Relaxed structures from a DFT study of Pd on Al's site in YAl3N4 (Cm)

They can include metastable forms and reference structures, such as a clean host or a free molecule. Learned potentials proposed many of the starting structures, and made any amorphous part.

A periodic cell (Al53N72PdY18, charge +3), relaxed in r2SCAN with forces of up to 0.12 eV/Å left:
144
Lattice="-6.4205 -3.2708 -10.0826 -5.9223 -11.4476 0.0128 -11.8446 6.5415 0.0256" pbc="T T T"
Y -18.235 -9.648 -9.875
Y -18.204 -6.696 -9.843
N -12.206 -13.095 -8.744
N -15.275 -10.036 -8.733
N -12.172 -9.801 -8.74
N -12.161 -6.526 -8.735
N -15.268 -6.314 -8.73
N -18.106 -5.001 -8.683
N -12.205 -3.212 -8.746
N -18.129 -1.691 -8.729
N -12.204 0.109 -8.716
N -18.132 1.618 -8.734
N -21.354 -8.185 -8.582
N -9.52 -8.178 -8.613
N -21.377 -4.899 -8.581
N -9.533 -4.904 -8.624
N -15.451 -3.251 -8.608
N -9.536 -1.648 -8.619
N -15.465 -0.014 -8.615
Pd -15.977 -8.176 -8.431
Al -10.531 -13.035 -7.979
Al -10.488 -9.789 -7.992
Al -10.47 -6.539 -7.989
Al -16.376 -4.84 -7.956
Al -10.499 -3.278 -7.993
Al -16.434 -1.645 -7.978
Al -10.477 -0.063 -7.985
Al -16.458 1.579 -7.969
Al -13.571 -9.849 -7.567
Al -13.557 -6.488 -7.561
Al -19.662 -4.879 -7.615
Al -7.774 -4.916 -7.641
Al -13.672 -3.245 -7.619
Al -7.763 -1.657 -7.634
Al -19.611 -1.646 -7.615
Al -13.747 -0.022 -7.631
N -17.548 -8.179 -7.47
Al -19.905 -8.179 -7.363
N -7.66 -3.285 -6.653
N -13.568 -11.476 -6.621
N -13.606 -8.169 -6.61
N -7.661 -6.558 -6.649
N -19.57 -6.511 -6.603
N -13.555 -4.861 -6.603
N -19.479 -3.286 -6.616
N -13.556 -1.613 -6.629
N -13.662 1.604 -6.608
N -17.394 -8.178 -6.161
N -11.101 -9.806 -6.126
N -11.097 -6.538 -6.117
N -16.963 -4.918 -6.093
N -11.054 -3.265 -6.116
N -16.975 -1.639 -6.105
N -5.167 -1.641 -6.142
N -11.073 0.014 -6.124
N -17.022 1.622 -6.123
Al -11.965 -11.449 -5.593
Al -11.974 -8.169 -5.563
Al -6.054 -6.561 -5.622
Al -11.94 -4.887 -5.576
Al -17.873 -3.25 -5.581
Al -6.056 -3.28 -5.635
Al -11.949 -1.658 -5.59
Al -18.021 -6.36 -5.492
Al -12.11 1.46 -5.501
Y -15.25 -8.16 -5.136
Y -9.166 -9.78 -5.042
Y -9.164 -6.523 -5.028
Y -15.017 -4.902 -4.961
Y -9.133 -3.285 -5.014
Y -15.046 -1.666 -4.997
Y -3.307 -1.606 -4.981
Y -9.13 -0.013 -5.015
Y -15.169 1.599 -4.949
N -9.013 1.715 -3.768
N -9.007 -11.403 -3.675
N -9.019 -8.154 -3.677
N -14.898 -6.623 -3.701
N -9.016 -1.649 -3.665
N -14.932 3.27 -3.672
N -18.178 -6.53 -3.557
N -6.324 -6.549 -3.577
N -9.038 -4.91 -3.628
N -18.155 -3.274 -3.555
N -14.875 -3.275 -3.607
N -6.334 -3.278 -3.591
N -12.243 -1.634 -3.554
N -14.913 -0.038 -3.642
N -6.346 0.011 -3.599
N -12.259 1.633 -3.567
N -12.225 -8.178 -3.55
N -12.254 -4.913 -3.538
Al -7.292 -8.183 -2.973
Al -7.294 -4.913 -2.954
Al -7.282 -1.626 -2.969
Al -7.303 1.669 -2.985
Al -7.311 -11.412 -2.931
Al -13.183 -6.576 -2.917
Al -13.166 -3.271 -2.87
Al -13.218 -0.027 -2.898
Al -13.24 3.269 -2.927
Al -10.501 -8.183 -2.559
Al -16.375 -6.551 -2.563
Al -4.572 -3.276 -2.571
Al -10.506 -1.625 -2.566
Al -4.578 0.016 -2.579
Al -10.451 1.658 -2.58
Al -10.53 -4.908 -2.537
Al -16.392 -3.272 -2.55
Al -16.403 -0.029 -2.534
N -10.369 -9.818 -1.576
N -16.228 -4.923 -1.583
N -4.435 -4.92 -1.601
N -4.444 -1.632 -1.614
N -10.352 0.031 -1.613
N -10.345 3.286 -1.591
N -10.448 -6.56 -1.495
N -10.449 -3.243 -1.497
N -16.253 -1.663 -1.543
N -7.852 -8.208 -1.129
N -7.884 -4.904 -1.083
N -7.84 -1.602 -1.123
N -1.93 -0.005 -1.091
N -7.863 1.651 -1.116
N -13.782 3.267 -1.073
N -13.682 -6.543 -1.008
N -13.659 -3.284 -0.962
N -13.76 -0.009 -1.04
Al -8.732 -6.595 -0.658
Al -8.726 -3.21 -0.66
Al -8.748 -9.827 -0.572
Al -14.629 -4.91 -0.568
Al -2.817 -4.915 -0.566
Al -2.826 -1.64 -0.578
Al -8.732 0.022 -0.596
Al -8.73 3.281 -0.565
Al -14.639 -1.65 -0.517
Y -5.948 -8.174 0.004
Y -17.764 -4.921 0.013
Y -5.939 -4.89 0.007
Y -5.932 -1.606 0.013
Y -11.824 -0.07 0.015
Y -5.946 1.708 -0.006
Y -11.855 3.233 0.015

A periodic cell (Al53N72PdY18, charge -3), relaxed in r2SCAN:
144
Lattice="-6.4205 -3.2708 -10.0826 -5.9223 -11.4476 0.0128 -11.8446 6.5415 0.0256" pbc="T T T"
Y -12.407 -11.424 -10.051
Y -18.129 -9.837 -10.032
Y -12.365 -8.186 -10.046
Y -18.129 -6.589 -10.003
N -15.247 -10.2 -8.933
N -18.4 -8.223 -8.781
N -15.222 -6.221 -8.818
N -12.22 -13.08 -8.737
N -12.186 -9.807 -8.699
N -12.135 -6.537 -8.738
N -18.098 -4.911 -8.686
N -12.217 -3.297 -8.743
N -18.117 -1.65 -8.736
N -12.243 -0.069 -8.717
N -18.13 1.617 -8.728
N -21.457 -8.18 -8.56
N -9.505 -8.191 -8.607
N -21.373 -4.917 -8.577
N -9.512 -4.922 -8.61
N -15.448 -3.209 -8.637
N -9.548 -1.711 -8.615
N -15.469 0.005 -8.614
Al -10.519 -13.081 -7.984
Al -10.493 -9.819 -7.987
Al -10.464 -6.549 -7.992
Al -16.342 -4.903 -8.022
Al -10.513 -3.303 -8.003
Al -16.407 -1.627 -7.996
Al -10.507 -0.015 -8.003
Al -16.428 1.627 -7.971
Al -13.793 -9.802 -7.66
Al -13.694 -6.516 -7.691
Pd -16.339 -8.902 -7.631
Al -19.688 -8.194 -7.567
Al -19.597 -4.926 -7.607
Al -7.759 -4.914 -7.646
Al -13.703 -3.287 -7.633
Al -19.589 -1.651 -7.619
Al -7.787 -1.642 -7.649
Al -13.704 -0.023 -7.607
N -13.47 -8.13 -6.685
N -7.621 -6.555 -6.666
N -7.629 -3.285 -6.662
N -13.557 -11.467 -6.647
N -19.537 -6.517 -6.578
N -13.551 -4.908 -6.631
N -19.456 -3.276 -6.633
N -13.606 -1.68 -6.621
N -13.646 1.585 -6.592
N -11.034 -9.823 -6.121
N -11.013 -6.534 -6.123
N -16.952 -4.918 -6.111
N -11.078 -3.304 -6.134
N -16.976 -1.639 -6.122
N -5.154 -1.636 -6.138
N -11.154 -0.104 -6.088
N -16.994 1.628 -6.109
N -17.194 -8.177 -5.77
Al -11.964 -11.436 -5.627
Al -11.926 -8.17 -5.636
Al -11.945 -4.929 -5.614
Al -17.843 -3.295 -5.616
Al -6.03 -3.271 -5.632
Al -11.989 -1.695 -5.591
Al -17.863 -0.012 -5.608
Al -11.998 1.593 -5.6
Al -17.914 -6.525 -5.548
Y -15.095 -8.166 -5.17
Y -9.112 -9.85 -5.059
Y -9.145 -3.236 -5.077
Y -9.197 0.075 -5.124
Y -9.102 -6.539 -5.046
Y -15.029 -4.916 -5.008
Y -15.069 -1.657 -4.997
Y -3.252 -1.643 -5.014
Y -15.093 1.617 -4.968
N -8.99 -1.574 -3.771
N -8.982 -11.451 -3.663
N -8.963 -8.206 -3.745
N -14.891 -6.571 -3.693
N -8.952 -4.873 -3.745
N -8.996 1.684 -3.735
N -12.207 -8.182 -3.587
N -6.3 -6.553 -3.603
N -12.232 -4.913 -3.579
N -18.126 -3.298 -3.57
N -14.888 -3.282 -3.642
N -6.295 -3.252 -3.604
N -14.919 -0.032 -3.637
N -6.294 0.025 -3.607
N -14.91 3.268 -3.642
N -18.177 -6.513 -3.467
N -12.253 -1.66 -3.546
N -12.281 1.59 -3.48
Al -7.25 -8.222 -3.005
Al -7.259 -4.887 -2.982
Al -7.285 -1.583 -3.026
Al -7.295 1.663 -2.998
Al -13.188 -6.565 -2.941
Al -19.125 -4.916 -2.895
Al -13.18 -3.282 -2.894
Al -13.211 -0.023 -2.898
Al -13.197 3.261 -2.918
Al -10.452 -8.183 -2.626
Al -16.363 -6.548 -2.573
Al -10.444 -4.895 -2.628
Al -4.549 -3.264 -2.563
Al -10.449 -1.626 -2.616
Al -4.554 0.011 -2.587
Al -10.472 1.652 -2.611
Al -16.364 -3.294 -2.533
Al -16.396 -0.025 -2.53
N -10.307 -6.534 -1.702
N -10.307 -3.267 -1.662
N -10.333 -9.8 -1.603
N -16.193 -4.922 -1.554
N -4.437 -4.915 -1.586
N -4.435 -1.623 -1.579
N -10.345 0.007 -1.618
N -10.327 3.273 -1.591
N -16.279 -1.66 -1.533
N -7.81 -8.245 -1.204
N -7.812 -4.899 -1.15
N -7.832 -1.574 -1.211
N -13.695 -6.566 -1.06
N -1.908 -0.01 -1.067
N -7.84 1.647 -1.119
N -13.7 -3.262 -1.022
N -13.78 -0.018 -1.029
N -13.785 3.262 -1.043
Al -8.691 -6.59 -0.699
Al -8.724 -9.819 -0.573
Al -2.816 -4.92 -0.555
Al -8.693 -3.221 -0.623
Al -2.815 -1.637 -0.553
Al -8.727 0.017 -0.616
Al -8.703 3.283 -0.575
Al -14.554 -4.921 -0.495
Al -14.645 -1.665 -0.513
Y -17.717 -4.909 0.029
Y -5.993 -1.659 -0.003
Y -11.822 -0.035 0.015
Y -5.924 1.612 -0.015
Y -11.833 3.258 0.002

A periodic cell (Al53N72PdY18, charge -2, atomic moments summing to 0.8 μB), relaxed in r2SCAN:
144
Lattice="-6.4205 -3.2708 -10.0826 -5.9223 -11.4476 0.0128 -11.8446 6.5415 0.0256" pbc="T T T"
Y -12.358 -8.185 -10.06
Y -18.183 -9.832 -10.034
Y -18.129 -6.602 -9.974
N -15.243 -10.144 -8.845
N -15.242 -6.22 -8.803
N -12.214 -13.083 -8.735
N -12.153 -9.823 -8.732
N -18.323 -8.238 -8.682
N -12.153 -6.556 -8.728
N -18.101 -4.913 -8.687
N -12.213 -3.296 -8.738
N -18.117 -1.645 -8.726
N -12.224 -0.051 -8.719
N -18.129 1.621 -8.722
N -21.432 -8.176 -8.564
N -9.505 -8.187 -8.608
N -21.364 -4.915 -8.578
N -9.519 -4.923 -8.606
N -15.447 -3.203 -8.625
N -9.544 -1.698 -8.616
N -15.461 0.011 -8.613
Al -10.473 -9.819 -7.993
Al -10.476 -6.553 -7.989
Al -22.355 -6.536 -7.957
Al -16.348 -4.89 -8.013
Al -10.508 -3.3 -7.999
Al -16.407 -1.62 -7.988
Al -10.49 -0.02 -8.014
Al -16.426 1.631 -7.971
Al -13.69 -9.845 -7.676
Pd -16.42 -8.693 -7.748
Al -13.714 -6.52 -7.691
Al -19.6 -4.917 -7.602
Al -7.761 -4.915 -7.639
Al -13.695 -3.279 -7.624
Al -19.593 -1.645 -7.613
Al -7.781 -1.648 -7.647
Al -13.7 -0.014 -7.608
Al -19.692 -8.19 -7.534
N -13.551 -8.181 -6.695
N -7.631 -6.552 -6.654
N -7.638 -3.283 -6.657
N -13.559 -11.465 -6.645
N -19.55 -6.507 -6.572
N -13.558 -4.91 -6.625
N -19.467 -3.27 -6.625
N -13.579 -1.66 -6.624
N -13.648 1.584 -6.579
N -11.053 -9.817 -6.129
N -11.051 -6.548 -6.122
N -16.965 -4.907 -6.105
N -11.072 -3.291 -6.129
N -16.972 -1.632 -6.112
N -5.158 -1.635 -6.137
N -11.105 -0.042 -6.107
N -17 1.631 -6.109
N -17.219 -8.162 -5.805
Al -11.96 -11.439 -5.622
Al -11.962 -8.179 -5.637
Al -11.952 -4.921 -5.609
Al -17.851 -3.28 -5.607
Al -6.036 -3.272 -5.63
Al -11.963 -1.662 -5.6
Al -17.87 -0.008 -5.598
Al -12.016 1.603 -5.569
Al -17.932 -6.501 -5.54
Y -9.129 -9.832 -5.053
Y -15.139 -8.148 -5.133
Y -9.144 -3.252 -5.06
Y -9.164 0.045 -5.081
Y -9.13 -6.542 -5.048
Y -15.041 -4.901 -5.007
Y -15.051 -1.65 -4.999
Y -3.26 -1.633 -5.004
Y -15.107 1.621 -4.961
N -8.993 -11.436 -3.659
N -8.976 -8.192 -3.728
N -14.901 -6.563 -3.69
N -8.965 -4.892 -3.723
N -8.991 -1.597 -3.744
N -9.005 1.69 -3.734
N -12.222 -8.175 -3.584
N -6.301 -6.55 -3.589
N -12.231 -4.912 -3.568
N -18.138 -3.286 -3.562
N -14.881 -3.275 -3.637
N -6.302 -3.256 -3.597
N -12.241 -1.645 -3.553
N -14.913 -0.027 -3.637
N -6.31 0.028 -3.608
N -14.914 3.275 -3.638
N -18.183 -6.506 -3.473
N -12.276 1.603 -3.491
Al -7.263 -8.205 -2.993
Al -7.267 -4.896 -2.97
Al -7.279 -1.595 -3.006
Al -7.3 1.671 -2.989
Al -13.195 -6.554 -2.94
Al -19.134 -4.903 -2.893
Al -13.171 -3.277 -2.894
Al -13.206 -0.017 -2.899
Al -13.204 3.271 -2.915
Al -10.46 -8.175 -2.607
Al -16.379 -6.538 -2.567
Al -10.447 -4.897 -2.601
Al -4.554 -3.264 -2.559
Al -10.456 -1.625 -2.599
Al -4.564 0.013 -2.58
Al -10.476 1.655 -2.599
Al -16.372 -3.284 -2.545
Al -16.391 -0.024 -2.533
N -10.346 -9.798 -1.596
N -10.316 -6.536 -1.65
N -16.213 -4.91 -1.56
N -4.429 -4.915 -1.589
N -10.319 -3.261 -1.636
N -4.445 -1.623 -1.577
N -10.344 0.015 -1.613
N -10.337 3.281 -1.59
N -16.255 -1.659 -1.544
N -7.818 -8.231 -1.176
N -7.831 -1.571 -1.193
N -13.721 -6.548 -1.058
N -7.821 -4.898 -1.13
N -1.921 -0.006 -1.068
N -7.848 1.657 -1.116
N -13.686 -3.269 -1.012
N -13.771 -0.013 -1.032
N -13.785 3.268 -1.044
Al -8.731 -9.817 -0.573
Al -8.693 -6.582 -0.648
Al -2.81 -4.917 -0.557
Al -8.696 -3.216 -0.607
Al -2.823 -1.635 -0.554
Al -8.727 0.021 -0.607
Al -8.718 3.287 -0.571
Al -14.59 -4.907 -0.513
Al -14.631 -1.661 -0.513
Y -5.957 -8.175 0.006
Y -17.736 -4.914 0.03
Y -5.991 -1.663 0.012
Y -11.822 -0.028 0.021
Y -5.932 1.614 -0.008
Y -11.84 3.258 0.01

A periodic cell (Al53N72PdY18, atomic moments summing to 0.8 μB), relaxed in r2SCAN with forces of up to 0.11 eV/Å left:
144
Lattice="-6.4205 -3.2708 -10.0826 -5.9223 -11.4476 0.0128 -11.8446 6.5415 0.0256" pbc="T T T"
Y -18.257 -0.003 -10.052
Y -18.182 -9.763 -9.987
Y -18.174 -6.584 -9.979
Y -18.253 -3.284 -10.048
N -15.321 -10.022 -8.78
N -15.315 -6.331 -8.774
N -12.193 -13.086 -8.729
N -12.181 -9.815 -8.742
N -12.18 -6.542 -8.739
N -18.116 -4.92 -8.687
N -12.207 -3.267 -8.734
N -18.119 -1.64 -8.707
N -12.205 0.018 -8.711
N -18.112 1.638 -8.709
N -21.341 -8.174 -8.55
N -9.522 -8.18 -8.605
N -21.367 -4.905 -8.57
N -9.527 -4.913 -8.609
N -15.449 -3.24 -8.608
N -9.537 -1.663 -8.625
N -15.45 0.006 -8.597
N -18.094 -8.178 -8.506
Al -10.493 -9.809 -7.997
Al -22.335 -6.534 -7.951
Al -10.492 -6.547 -7.996
Al -16.391 -4.879 -7.976
Al -10.5 -3.285 -7.994
Al -16.412 -1.624 -7.969
Al -10.482 -0.025 -8
Al -16.408 1.635 -7.96
Pd -16.255 -8.18 -7.754
Al -13.69 -9.856 -7.676
Al -13.686 -6.498 -7.668
Al -19.614 -4.9 -7.585
Al -7.757 -4.909 -7.631
Al -13.687 -3.264 -7.62
Al -19.604 -1.636 -7.601
Al -7.766 -1.646 -7.642
Al -13.698 -0.003 -7.601
Al -19.627 -8.175 -7.467
N -13.698 -8.179 -6.711
N -7.644 -3.273 -6.654
N -13.575 -11.457 -6.646
N -19.532 -6.497 -6.552
N -7.645 -6.543 -6.642
N -13.572 -4.898 -6.631
N -19.479 -3.263 -6.607
N -13.561 -1.641 -6.627
N -13.617 1.595 -6.566
N -11.108 -9.793 -6.135
N -11.109 -6.558 -6.132
N -16.972 -4.905 -6.09
N -11.066 -3.28 -6.125
N -16.972 -1.631 -6.098
N -5.159 -1.628 -6.136
N -11.071 -0.002 -6.116
N -17.001 1.636 -6.106
N -17.181 -8.175 -5.843
Al -11.97 -11.441 -5.617
Al -12.011 -8.176 -5.629
Al -6.032 -6.546 -5.616
Al -11.961 -4.906 -5.605
Al -17.863 -3.265 -5.584
Al -6.038 -3.269 -5.627
Al -11.949 -1.644 -5.6
Al -17.93 -6.486 -5.51
Al -12.013 1.585 -5.524
Y -9.167 -9.819 -5.053
Y -9.168 -6.547 -5.054
Y -15.125 -8.161 -4.988
Y -15.043 -4.902 -4.993
Y -9.14 -3.27 -5.042
Y -15.045 -1.648 -5
Y -3.267 -1.634 -4.999
Y -9.141 0.014 -5.041
Y -15.111 1.622 -4.966
N -8.995 -11.427 -3.672
N -8.993 -8.184 -3.714
N -8.988 -4.915 -3.705
N -8.994 -1.628 -3.705
N -8.997 1.643 -3.681
N -12.257 -8.175 -3.583
N -6.306 -6.551 -3.579
N -14.899 -6.537 -3.638
N -12.237 -4.907 -3.564
N -14.886 -3.273 -3.636
N -6.312 -3.268 -3.589
N -12.238 -1.637 -3.554
N -14.908 -0.023 -3.642
N -6.319 0.013 -3.596
N -14.905 3.268 -3.643
N -18.171 -6.514 -3.481
N -18.144 -3.28 -3.545
N -12.255 1.612 -3.497
Al -7.278 -8.195 -2.98
Al -7.276 -4.913 -2.973
Al -7.277 -1.618 -2.98
Al -7.288 1.645 -2.952
Al -7.295 -11.435 -2.926
Al -13.187 -6.539 -2.908
Al -13.177 -3.272 -2.898
Al -13.208 -0.014 -2.897
Al -13.206 3.27 -2.905
Al -10.479 -8.179 -2.598
Al -10.47 -4.908 -2.592
Al -4.552 -3.273 -2.571
Al -10.471 -1.632 -2.582
Al -4.56 0.01 -2.584
Al -10.471 1.634 -2.554
Al -16.387 -6.529 -2.531
Al -16.378 -3.275 -2.542
Al -16.39 -0.019 -2.538
N -10.361 -9.804 -1.596
N -10.357 -6.548 -1.611
N -4.426 -4.913 -1.593
N -10.351 -3.272 -1.606
N -4.431 -1.63 -1.6
N -10.344 -0.004 -1.584
N -10.33 3.279 -1.574
N -16.23 -4.901 -1.541
N -16.25 -1.651 -1.547
N -7.833 -8.212 -1.141
N -7.841 -4.908 -1.124
N -7.83 -1.602 -1.14
N -1.934 -0.001 -1.077
N -7.844 1.647 -1.082
N -13.704 -6.534 -1.017
N -13.697 -3.274 -1.008
N -13.768 -0.008 -1.032
N -13.774 3.269 -1.04
Al -8.741 -9.815 -0.576
Al -8.709 -6.573 -0.637
Al -2.812 -4.911 -0.558
Al -8.706 -3.243 -0.633
Al -2.818 -1.637 -0.565
Al -8.726 0.009 -0.577
Al -14.619 -4.902 -0.515
Al -14.635 -1.649 -0.515
Al -8.713 3.286 -0.547
Y -5.94 -8.184 0.001
Y -17.765 -4.907 0.034
Y -5.94 -4.907 0.003
Y -5.941 -1.633 0.002
Y -5.925 1.651 0.011

A periodic cell (Al53N72PdY18, charge +2, atomic moments summing to 0.8 μB), relaxed in r2SCAN with forces of up to 0.14 eV/Å left:
144
Lattice="-6.4205 -3.2708 -10.0826 -5.9223 -11.4476 0.0128 -11.8446 6.5415 0.0256" pbc="T T T"
Y -12.336 -8.163 -10.065
Y -18.183 -9.654 -9.835
Y -18.151 -6.696 -9.795
N -12.201 -3.222 -8.753
N -12.187 -13.106 -8.739
N -15.302 -10.135 -8.726
N -12.177 -9.811 -8.739
N -12.167 -6.523 -8.731
N -15.297 -6.217 -8.726
N -18.109 -4.958 -8.689
N -18.128 -1.675 -8.733
N -12.205 0.065 -8.726
N -18.114 1.622 -8.728
N -21.326 -8.183 -8.577
N -9.521 -8.179 -8.615
N -21.373 -4.896 -8.586
N -9.521 -4.919 -8.626
N -15.448 -3.209 -8.614
N -9.522 -1.694 -8.624
N -15.46 -0.005 -8.625
Pd -15.859 -8.178 -8.542
Al -10.504 -13.05 -7.977
Al -10.49 -9.796 -7.994
Al -10.474 -6.541 -7.988
Al -16.369 -4.807 -7.966
Al -10.492 -3.292 -8.001
Al -16.428 -1.625 -7.98
Al -10.468 -0.099 -7.999
Al -16.43 1.595 -7.967
Al -13.614 -9.88 -7.6
N -17.556 -8.179 -7.607
Al -13.604 -6.464 -7.595
Al -19.657 -4.866 -7.62
Al -7.76 -4.919 -7.64
Al -13.67 -3.243 -7.628
Al -7.754 -1.673 -7.637
Al -19.607 -1.639 -7.616
Al -13.739 -0.032 -7.638
Al -19.816 -8.179 -7.392
N -13.555 -11.493 -6.622
N -13.61 -8.172 -6.65
N -7.653 -6.555 -6.641
N -19.563 -6.496 -6.62
N -13.548 -4.856 -6.6
N -19.48 -3.273 -6.614
N -7.646 -3.294 -6.644
N -13.553 -1.621 -6.628
N -13.652 1.591 -6.626
N -17.382 -8.177 -6.245
N -11.089 -9.804 -6.13
N -11.083 -6.542 -6.116
N -16.956 -4.898 -6.1
N -11.043 -3.273 -6.12
N -16.969 -1.632 -6.104
N -5.151 -1.645 -6.138
N -11.066 -0.007 -6.135
N -17.003 1.622 -6.117
Al -11.952 -11.45 -5.603
Al -11.98 -8.17 -5.588
Al -6.04 -6.556 -5.618
Al -11.934 -4.892 -5.579
Al -17.866 -3.251 -5.586
Al -6.041 -3.284 -5.629
Al -11.941 -1.661 -5.597
Al -12.072 1.492 -5.558
Al -17.987 -6.392 -5.549
Y -15.263 -8.153 -5.192
Y -9.162 -9.783 -5.042
Y -9.155 -6.518 -5.018
Y -15.015 -4.9 -4.965
Y -9.126 -3.291 -5.011
Y -15.036 -1.669 -4.995
Y -3.276 -1.606 -4.996
Y -9.13 -0.014 -5.031
Y -15.134 1.596 -4.963
N -9.002 1.725 -3.8
N -8.987 -11.408 -3.679
N -9 -8.157 -3.678
N -14.878 -6.63 -3.719
N -9.002 -1.647 -3.674
N -14.916 3.268 -3.675
N -12.205 -8.18 -3.563
N -18.155 -6.536 -3.58
N -6.308 -6.548 -3.566
N -9.015 -4.91 -3.612
N -18.133 -3.275 -3.556
N -14.848 -3.278 -3.601
N -6.32 -3.278 -3.582
N -12.224 -1.635 -3.558
N -14.898 -0.037 -3.646
N -6.326 0.009 -3.607
N -12.24 1.639 -3.591
N -12.228 -4.916 -3.535
Al -7.275 -8.19 -2.972
Al -7.272 -1.62 -2.973
Al -7.295 1.676 -3.009
Al -13.164 -6.578 -2.919
Al -19.128 -4.883 -2.92
Al -7.28 -4.914 -2.934
Al -13.137 -3.274 -2.86
Al -13.195 -0.022 -2.916
Al -13.215 3.268 -2.942
Al -10.486 -8.184 -2.558
Al -16.352 -6.551 -2.581
Al -4.555 -3.279 -2.576
Al -10.489 -1.625 -2.566
Al -4.559 0.011 -2.584
Al -10.432 1.668 -2.604
Al -10.505 -4.91 -2.513
Al -16.367 -3.277 -2.548
Al -16.382 -0.031 -2.533
N -10.341 -9.824 -1.582
N -16.197 -4.928 -1.583
N -4.418 -4.921 -1.602
N -4.422 -1.637 -1.616
N -10.334 0.041 -1.628
N -10.325 3.291 -1.6
N -10.424 -6.572 -1.492
N -10.429 -3.234 -1.495
N -16.229 -1.667 -1.542
N -7.824 -8.225 -1.132
N -7.824 -1.585 -1.133
N -13.743 -0.005 -1.052
N -1.901 -0.019 -1.1
N -7.85 1.659 -1.139
N -13.758 3.262 -1.079
N -13.647 -6.539 -1.008
N -7.875 -4.905 -1.04
N -13.624 -3.286 -0.95
Al -8.724 -9.843 -0.573
Al -8.723 -6.627 -0.621
Al -14.589 -4.911 -0.562
Al -8.721 -3.183 -0.625
Al -2.804 -1.645 -0.582
Al -8.719 0.037 -0.603
Al -8.704 3.292 -0.576
Al -14.609 -1.654 -0.519
Al -14.644 1.626 -0.544
Y -5.924 -8.184 0.004
Y -17.74 -4.929 0.008
Y -5.92 -1.612 0.003
Y -11.809 -0.051 -0.001
Y -5.935 1.693 -0.029
Y -11.831 3.25 0.008

A periodic cell (Al53N72PdY18, charge +3), relaxed in r2SCAN with forces of up to 0.30 eV/Å left:
144
Lattice="-6.4205 -3.2708 -10.0826 -5.9223 -11.4476 0.0128 -11.8446 6.5415 0.0256" pbc="T T T"
Y -12.373 -11.43 -10.059
Y -12.413 -8.167 -10.051
Y -12.377 -4.902 -10.056
Y -18.252 3.268 -10.052
Y -18.293 -6.56 -9.983
Y -18.178 -9.612 -9.821
N -15.666 -6.326 -8.961
N -16.348 -7.364 -8.914
N -12.026 -6.54 -8.754
N -18.133 -4.892 -8.751
N -12.174 -13.076 -8.727
N -15.192 -10.126 -8.69
N -12.1 -9.792 -8.719
N -12.158 -3.251 -8.73
N -18.071 -1.641 -8.717
N -12.149 0.086 -8.749
N -18.086 1.62 -8.716
N -21.369 -8.176 -8.606
N -9.427 -8.193 -8.604
N -21.346 -4.905 -8.582
N -9.448 -4.905 -8.605
N -15.413 -3.248 -8.585
N -9.491 -1.698 -8.603
N -15.41 0 -8.595
Al -10.312 -6.55 -8.071
Al -10.503 -13.026 -7.973
Al -10.424 -9.795 -7.97
Al -10.451 -3.297 -7.982
Al -16.383 -1.608 -7.967
Al -10.417 -0.101 -8.006
Al -16.42 1.574 -7.961
Al -16.494 -4.676 -7.932
Pd -16.317 -8.686 -7.653
Al -13.543 -9.869 -7.578
Al -19.629 -4.872 -7.631
Al -7.707 -4.906 -7.614
Al -13.622 -3.267 -7.604
Al -7.72 -1.656 -7.614
Al -19.538 -1.643 -7.589
Al -13.668 -0.011 -7.64
Al -19.929 -8.176 -7.407
Al -12.858 -6.553 -7.163
N -19.429 -6.559 -6.708
N -13.545 1.658 -6.682
N -13.476 -11.488 -6.59
N -13.419 -8.232 -6.564
N -7.63 -6.55 -6.619
N -13.449 -4.875 -6.567
N -19.434 -3.291 -6.616
N -7.579 -3.281 -6.64
N -13.517 -1.615 -6.646
N -10.968 -9.854 -6.078
N -11.167 -6.541 -6.138
N -16.954 -4.911 -6.111
N -10.989 -3.237 -6.087
N -5.058 -1.658 -6.113
N -16.954 -1.64 -6.095
N -11.043 0.021 -6.132
N -16.951 1.612 -6.098
N -17.1 -8.194 -5.831
Al -11.88 -11.478 -5.562
Al -6.015 -6.556 -5.59
Al -17.842 -3.261 -5.56
Al -5.979 -3.281 -5.613
Al -11.916 -1.619 -5.601
Al -11.875 -8.304 -5.451
Al -17.865 -6.52 -5.546
Al -11.889 -4.787 -5.468
Al -11.974 1.596 -5.506
Y -9.19 -6.527 -5.057
Y -9.052 -9.798 -4.988
Y -15.015 -8.154 -5.027
Y -20.913 -6.515 -4.972
Y -15.003 -4.929 -5.002
Y -9.052 -3.261 -5.01
Y -15.017 -1.657 -5.012
Y -9.097 0.014 -5.04
Y -15.052 1.603 -4.985
N -9.025 -8.124 -3.671
N -9.04 -4.923 -3.659
N -14.904 -3.291 -3.654
N -9.009 -1.615 -3.669
N -14.949 -0.025 -3.655
N -8.983 1.658 -3.693
N -14.944 3.268 -3.675
N -8.992 -11.442 -3.65
N -14.87 -6.551 -3.626
N -6.328 -6.547 -3.573
N -18.177 -3.272 -3.561
N -6.348 -3.275 -3.588
N -12.281 -1.619 -3.586
N -6.308 0.005 -3.571
N -12.214 -8.192 -3.5
N -18.194 -6.526 -3.546
N -12.244 -4.906 -3.524
N -12.29 1.612 -3.531
Al -7.291 -8.168 -2.957
Al -7.291 -4.934 -2.97
Al -7.267 -1.602 -2.98
Al -13.168 -6.556 -2.864
Al -19.129 -4.901 -2.892
Al -13.199 -3.263 -2.904
Al -13.247 -0.009 -2.918
Al -7.286 1.631 -2.927
Al -13.235 3.263 -2.921
Al -16.397 -6.548 -2.566
Al -10.529 -4.92 -2.558
Al -16.403 -3.276 -2.561
Al -4.58 -3.274 -2.572
Al -10.545 -1.586 -2.626
Al -4.558 -0.003 -2.564
Al -10.465 1.659 -2.578
Al -10.473 -8.18 -2.515
Al -16.423 -0.015 -2.538
N -10.341 -9.825 -1.565
N -16.257 -4.92 -1.577
N -4.477 -4.914 -1.576
N -10.498 -3.23 -1.626
N -16.293 -1.66 -1.557
N -4.449 -1.639 -1.579
N -10.37 0.021 -1.6
N -10.327 3.288 -1.575
N -10.433 -6.54 -1.467
N -7.852 -8.2 -1.122
N -7.913 -4.89 -1.112
N -7.854 -1.606 -1.133
N -13.811 -0.011 -1.067
N -1.91 -0.013 -1.08
N -7.847 1.635 -1.07
N -13.79 3.258 -1.068
N -13.644 -6.525 -0.964
N -13.745 -3.272 -1.03
Al -8.767 -3.213 -0.92
Al -8.724 -9.837 -0.559
Al -8.725 -6.593 -0.584
Al -14.648 -4.918 -0.582
Al -2.842 -4.913 -0.578
Al -2.814 -1.638 -0.577
Al -8.749 0.019 -0.593
Al -14.682 -1.638 -0.54
Al -8.703 3.286 -0.545
Y -11.883 0.035 -0.021
Y -5.917 1.676 0.006
Y -11.855 3.269 0.013
